First-principles data

HSE06 on HSE06+D3(BJ) geometries predicts that a W atom (bonded to 5 Se at 2.47 to 2.55 Å; 2.6 Å from the defect's centre; 3.0 Å into the monolayer WSe2 from the other interface) at a Se vacancy (charge -2; 1.6 Å into the monolayer WSe2 from the interface) in a stack of a-HfO2 on monolayer WSe2 (remark: one small model of the interface) has a q_IAO(W) in the ground state of 0.17 e.